GaAlBN3 (space group Cm) was studied in r2SCAN (remark: doubtful), where its hole mass (harmonic mean over directions) equals 0.916 m_e.